## the gas-phase dissociative ionization e⁻ + PtO(OH) → Pt(OH) + O⁺ + 2 e⁻
PBE0-D3(BJ)//ωB97X-D3(BJ) results
remark: not checked against measurements
thermodynamic energy threshold E_thr at 0 K: 18.13 eV

## w-AlN, B_{N}, charge state +4, B relaxed off-center, resembling an interstitial–vacancy pair
HSE06 (partly with r2SCAN force constants) + T-matrix results
remark: not checked against measurements; the defect's scattering is probably a little low; a weak resonance can come from the cell's size
ν_res for phonon scattering: 4.5 THz

## SiO2 on (001)-oriented Si0.75Ge0.25 strained to match the silicon lattice, Si atom (bonded to 3 O at 1.58 to 1.59 Å and 1 F at 1.67 Å; bonded to the added F; 3.5 Å into the amorphous SiO2 from the interface) at an O vacancy with added F (charge +1; 1.8 Å into the amorphous SiO2 from the interface) in a stack
PBEsol ΔSCF on HSE06 geometries results
remark: atoms' shifts narrowly missed their lab check; one small model of the interface; the alloy is an ordered stand-in; a final state kept from drawing electrons into an empty level; the frozen core made Si's shifts 12% too large in test molecules
Si 2p core-level shift relative to the same atom in the defect-free structure: 1.45 eV
ΔEB^initial(Si 2p) vs. the same atom without the defect: 1.43 eV
contribution of final-state screening to the silicon 2p XPS shift compared with the same atom without the defect: 0.02 eV

## amorphous InGaZnO_x (In/Ga/Zn molar ratio 10/1/1), O atom (neighbours Zn at 2.00 Å (which has 4 O), Zn at 2.08 Å (5 O), In at 2.11 Å (4 O), In at 2.15 Å (4 O); 2.41 Å from the defect) at an O vacancy holding one H (charge +1; as H on metal; the missing O was bonded to 4 In; nearest metals In at 2.2 Å, In at 2.2 Å, In at 2.5 Å, In at 3.1 Å and Zn at 3.4 Å)
LAK on r2SCAN geometries results
remark: such values missed their lab check; a learned potential made the glass
oxygen-17 quadrupolar coupling C_Q: 2.00 MHz
asymmetry parameter of the nuclear quadrupole interaction: 0.44

## reaction Ni(acac)2* → Ni(CH3C(O)CC(CH3)O)(acac)* + H* on Al/Ni-terminated NiAl(110) precovered with 1.8 acac per nm², 1.64 nm² cell, acac: acetylacetonate
optB88-vdW//rev-vdW-DF2 results
remark: the same calculation in rev-vdW-DF2 missed its lab check on clean surfaces' barriers
activation energy from the adsorbed reactant: 1.29 eV
transition-state energy referenced to the vapour-phase reactant: -0.76 eV

## zinc-blende CdTe (F-43m), interstitial H, in its lowest form at each charge
DD-r2SCAN results
remark: not checked against measurements
relaxation volume in charge state -1 with the Fermi level at the valence band maximum: -0.4 Å3
relaxation volume at charge -1, Fermi level at the bottom of the conduction band: -13.7 Å3
lowest (most negative or least positive) strain derivative of the formation energy among defect orientations, (001) biaxial tension, charge state -1, Fermi level at the valence band maximum: -2 meV/%
(dE_f/dε_∥)_max over orientations, (001) biaxial strain, tension positive, q = -1, EF = E_VBM: 6 meV/%
lowest slope of formation energy vs. tensile strain among defect orientations, uniaxial stress along [110], charge -1, Fermi level at the valence band maximum: -11 meV/%
maximum strain derivative of the defect formation energy over orientations, uniaxial tension along [110], charge state -1, Fermi level at the VBM: 17 meV/%

## regular Hf-O bond near the a-HfO2/a-Al2O3 interface, 1.3 Å into the amorphous HfO2 from interface 1, total charge 0, reaction: Hf-O + H2 → Hf-H + H-O
r2SCAN+rVV10 results
remark: one path at one site in one model; the bonds that change differ from those named; not checked against measurements
initial-state energy on the reaction path, measured from the bare neutral site and isolated H2: 1.10 eV
transition-state energy relative to the isolated neutral site and gas-phase H2: 1.22 eV
energy of the final state with respect to the neutral site plus free H2: 0.46 eV

## tetragonal Al3Nb (I4/mmm), stoichiometric, D0_22 structure
RPBE + transition-state theory with r2SCAN vibrations results
remark: the same calculation in r2SCAN missed its lab check on diffusion in compounds; leaves out a mechanism that could be faster; a lower path may exist
local Arrhenius slope −kB ∂ln D/∂(1/T) at 300 °C for net-transport, non-tracer D of whole formula units along c: 4.56 eV
log10 of the mass-transport (not tracer) diffusion coefficient of whole formula units in cm²/s at 100 °C along the c axis: -60.7
log10 of the mass-transport (not tracer) diffusion coefficient of whole formula units in cm²/s at 300 °C along the c axis: -39.2
log10 of the mass-transport (not tracer) diffusion coefficient of whole formula units in cm²/s at 400 °C along the c axis: -33.3